Computed values

With DD-RSH-CAM, we obtain for Mn_i in o-HfO2 (Pca21, orthorhombic) (remark: this charge state isn't settled) a distance from the Mn atom to its nearest neighbour, O (charge -1) of 1.97 Å and a distance from the Mn atom to its nearest neighbour, O (charge -3) of 2.08 Å.